Computed values

- NaAuCo₂O₄ in C2/m, #12: PBEsol (remark: doubtful) theoretical E_g 0.16 eV
- PbTe₂ (100) surface in I4/mcm, #140, slab thickness = 13.8 Å: HSE06 theoretical E_g 0.45 eV